Crystal	Functional	Result
Cmc21 Sr2Nb2O7(010) on Fm-3m K2PdCl6(110)	r2SCAN+rVV10 with HSE06 band edges	VBM of Sr2Nb2O7 relative to K2PdCl6 1.15 eV; CBM of Sr2Nb2O7 relative to K2PdCl6 3.06 eV
P42/nmc ZrO2(001)/Cmcm Sr3Sn2O7(100) heterojunction	r2SCAN+rVV10 with HSE06 band edges	VBM of ZrO2 relative to Sr3Sn2O7 -0.84 eV; CBM of ZrO2 relative to Sr3Sn2O7 0.72 eV
Fm-3m MnSe(100)/R-3 BaSnF6(10-10) heterojunction	r2SCAN+rVV10 with HSE06 band edges	VBM of MnSe relative to BaSnF6 5.89 eV; CBM of MnSe relative to BaSnF6 0.33 eV
R-3c AlF3(01-12) on F-43m BAs(110)	r2SCAN+rVV10 with HSE06 band edges	VBM of AlF3 relative to BAs -7.47 eV; CBM of AlF3 relative to BAs 1.52 eV
Fd-3m Ge(100) on P42/ncm AuBr(001)	r2SCAN+rVV10 with HSE06 band edges	VBM of Ge relative to AuBr 1.77 eV; CBM of Ge relative to AuBr -0.07 eV
P4/nmm BiOF(001)/F-43m CuBr(100) heterojunction	r2SCAN+rVV10 with HSE06 band edges	VBM of BiOF relative to CuBr -2.05 eV
Ibam Na3AgO2(110) on Fd-3m ZnGa2O4(100)	r2SCAN+rVV10 with HSE06 band edges	VBM of Na3AgO2 relative to ZnGa2O4 2.00 eV; CBM of Na3AgO2 relative to ZnGa2O4 -0.13 eV
P63/mmc MoSe2(0001)/I41/a NbO2(100) heterojunction	r2SCAN+rVV10 with HSE06 band edges	VBM of MoSe2 relative to NbO2 0.17 eV; CBM of MoSe2 relative to NbO2 0.05 eV